First-principles data

| Compound | Case | Functional | Remark | Initial-state O 1s binding-energy shift (relative to its element's mean in the defect-free film) [eV] | Initial-state O 1s binding-energy shift (relative to the same atom without the defect) [eV] |
|---|---|---|---|---|---|
| am-InGaZnO₄ | O atom (bonded to 1 In, 1 Ga and 1 Zn; 3.51 Å from the defect) at an O vacancy (charge +2; the missing O was bonded to 2 In and 1 Ga; nearest metals In at 2.3 Å, In at 2.5 Å, Ga at 3.0 Å, In at 3.2 Å and Ga at 3.4 Å) | r²SCAN | not checked against measurements; a learned potential made the glass; without the cell's charged background, about 0.2 eV higher per unit of positive charge; with the core hole its sign may differ | -0.14 | 0.10 |